Formula  Space group  Functional  Remark  Enthalpy of mixing ΔH_mix from the C2/m end members Bi2OS2 and Sb2OS2 [meV atom⁻¹]
monoclinic BiSbOS2  #8  r2SCAN+D3(BJ)  doubtful: it includes the strain energy of another functional's geometry  -4.272